DFT results

A free-standing 1.11 nm thick (111) film of Ir in Fm-3m (5 atomic layers, with 7.8 H atoms/nm² adsorbed in an ordered layer on the top face, 300 K, current along [10-1]) was studied in RPBE on rescaled r2SCAN geometries (remark: not checked against measurements), where its ballistic conductance per width G/W at -0.2 eV relative to the Fermi level equals 21.4 G₀/nm, its ballistic conductance per width G/W at -0.1 eV relative to the Fermi level equals 22.1 G₀/nm, its ballistic conductance per width G/W at +0.1 eV relative to the Fermi level equals 20.0 G₀/nm and its ballistic conductance per width G/W at +0.2 eV relative to the Fermi level equals 19.8 G₀/nm.
Within r²SCAN, a free-standing (11-20) nanofilm (thickness 0.69 nm) of Os (osmium) in P63/mmc (thickness 5 ML, temperature 300 K, current direction [1-100]) (remark: not checked against measurements) is found to have a ballistic conductance per unit width G/W of 8.55 G₀/nm, an area-normalized ballistic conductance of 0.967 ×10¹⁵ S/m², a ballistic conductance per area normalized to the bulk value of 0.861 and a ratio of electrical conductivity to that of the bulk for a common constant relaxation time of 0.341.
A free-standing (001) nanofilm (thickness 0.64 nm) of TiSi2 (titanium disilicide) in Fddd (lattice parameters ordered a < b < c, thickness 3 atomic layers, top face covered with an ordered layer of adsorbed nitrogen at 5.1 atoms/nm², [1-10] transport at 300 K) was studied in PBEsol on rescaled r2SCAN geometries (remark: not checked against measurements), where its ballistic conductance per unit width G/W equals 2.39 G₀/nm, its area-normalized ballistic conductance equals 0.291 ×10¹⁵ S/m², its ballistic conductance per area normalized to the bulk value equals 0.466, its ratio of electrical conductivity to that of the bulk for a common constant relaxation time equals 0.208 and its ballistic conductance normalised by that of the bare film for the same transport direction equals 0.572.
A free-standing (001) nanofilm (thickness 1.95 nm) of MoSi2 (molybdenum disilicide) in I4/mmm (slab of 15 atomic planes cleaved to leave Si 1.29 Å above the underlying Mo plane on each face, conduction along [110] at 300 K) was studied in RPBE on rescaled r2SCAN geometries (remark: not checked against measurements), where its ballistic conductance per unit width G/W equals 5.23 G₀/nm, its area-normalized ballistic conductance equals 0.205 ×10¹⁵ S/m², its ballistic conductance per area normalized to the bulk value equals 1.77 and its ratio of electrical conductivity to that of the bulk for a common constant relaxation time equals 1.58.
Within PBEsol + non-self-consistent spin-orbit coupling on rescaled r2SCAN geometries, a free-standing (110) nanofilm (thickness 0.65 nm) of ZrN (zirconium nitride) in Fm-3m (thickness 4 ML, temperature 300 K, current direction [001]) (remark: not checked against measurements; functionals differ widely on its moments) is found to have a ballistic conductance per width G/W at -0.2 eV relative to the Fermi level of 5.47 G₀/nm, a ballistic conductance per width G/W at -0.1 eV relative to the Fermi level of 4.95 G₀/nm, a ballistic conductance per width G/W at +0.1 eV relative to the Fermi level of 4.64 G₀/nm and a ballistic conductance per width G/W at +0.2 eV relative to the Fermi level of 5.82 G₀/nm.
Within PBEsol + non-self-consistent spin-orbit coupling on rescaled r2SCAN geometries, a free-standing (110) nanofilm (thickness 0.22 nm) of W (tungsten) in Im-3m (1-atomic-layer slab, [1-1-1] transport direction, 300 K) (remark: not checked against measurements) is found to have a ballistic conductance per unit width G/W of 8.34 G₀/nm, an area-normalized ballistic conductance of 2.90 ×10¹⁵ S/m², a ballistic conductance per area normalized to the bulk value of 3.33 and a ratio of electrical conductivity to that of the bulk for a common constant relaxation time of 2.59.
Within RPBE on rescaled r2SCAN geometries, a free-standing 0.62 nm thick (111) film of Cu in Fm-3m (3 atomic layers, with 9 F atoms/nm² adsorbed in an ordered layer on the top face, 300 K, current along [1-21]) (remark: not checked against measurements) is found to have a ballistic conductance per width G/W at -0.2 eV relative to the Fermi level of 7.37 G₀/nm, a ballistic conductance per width G/W at -0.1 eV relative to the Fermi level of 7.46 G₀/nm, a ballistic conductance per width G/W at +0.1 eV relative to the Fermi level of 7.25 G₀/nm and a ballistic conductance per width G/W at +0.2 eV relative to the Fermi level of 7.51 G₀/nm.
Within r²SCAN, a free-standing 0.94 nm thick (110) film of Rh in Fm-3m (7 atomic layers, 300 K, current along [001]) (remark: not checked against measurements; magnetic here, unlike the bulk, perhaps spuriously; functionals differ widely on its moments; another spin state competes) is found to have a ballistic conductance per width G/W at -0.2 eV relative to the Fermi level of 17.8 G₀/nm, a ballistic conductance per width G/W at -0.1 eV relative to the Fermi level of 18.4 G₀/nm, a ballistic conductance per width G/W at +0.1 eV relative to the Fermi level of 19.6 G₀/nm and a ballistic conductance per width G/W at +0.2 eV relative to the Fermi level of 19.4 G₀/nm.
Within PBEsol on rescaled r2SCAN geometries, a free-standing (110) nanofilm (thickness 0.73 nm) of Au (gold) in Fm-3m (thickness 5 ML, temperature 300 K, current direction [001]) (remark: not checked against measurements) is found to have a ballistic conductance per width G/W at -0.2 eV relative to the Fermi level of 6.69 G₀/nm, a ballistic conductance per width G/W at -0.1 eV relative to the Fermi level of 6.98 G₀/nm, a ballistic conductance per width G/W at +0.1 eV relative to the Fermi level of 7.28 G₀/nm and a ballistic conductance per width G/W at +0.2 eV relative to the Fermi level of 7.26 G₀/nm.
Within PBEsol on rescaled r2SCAN geometries, a free-standing (111) nanofilm (thickness 0.69 nm) of Al (aluminum) in Fm-3m (3-atomic-layer slab, ordered O adsorption on the top side at a coverage of 7.3 × 10¹⁴ atoms/cm², conduction along [10-1] at 300 K) (remark: not checked against measurements) is found to have a ballistic conductance per width G/W at -0.2 eV relative to the Fermi level of 6.29 G₀/nm, a ballistic conductance per width G/W at -0.1 eV relative to the Fermi level of 6.17 G₀/nm, a ballistic conductance per width G/W at +0.1 eV relative to the Fermi level of 5.44 G₀/nm and a ballistic conductance per width G/W at +0.2 eV relative to the Fermi level of 4.96 G₀/nm.
A free-standing (001) nanofilm (thickness 0.39 nm) of WSi2 (tungsten disilicide) in I4/mmm (slab of 3 atomic planes cleaved to leave Si 1.29 Å above the underlying W plane on each face, conduction along [010] at 300 K) was studied in PBEsol on rescaled r2SCAN geometries (remark: not checked against measurements; a lower magnetic state may have been missed), where its ballistic conductance per width G/W at -0.2 eV relative to the Fermi level equals 6.82 G₀/nm, its ballistic conductance per width G/W at -0.1 eV relative to the Fermi level equals 8.24 G₀/nm, its ballistic conductance per width G/W at +0.1 eV relative to the Fermi level equals 7.50 G₀/nm and its ballistic conductance per width G/W at +0.2 eV relative to the Fermi level equals 8.04 G₀/nm.
A free-standing (111) nanofilm (thickness 0.61 nm) of CoSi2 (cobalt disilicide) in Fm-3m (6 atomic layers, Si termination top and bottom, bulk-truncated d12(Si–Co) = 0.77 Å, ordered O adatoms (8.2 nm⁻²) on the top face only, 300 K, I ∥ [10-1]) was studied in RPBE on rescaled r2SCAN geometries (remark: not checked against measurements), where its ballistic conductance per width G/W at -0.2 eV relative to the Fermi level equals 4.45 G₀/nm, its ballistic conductance per width G/W at -0.1 eV relative to the Fermi level equals 5.99 G₀/nm, its ballistic conductance per width G/W at +0.1 eV relative to the Fermi level equals 5.28 G₀/nm and its ballistic conductance per width G/W at +0.2 eV relative to the Fermi level equals 4.66 G₀/nm.